We ran MEAM (force field) on the FePd5(010) surface (space group Cmmm, no. 65) (d_slab = 11.4 Å) and found that its γ_surf is 1.78 J/m^2.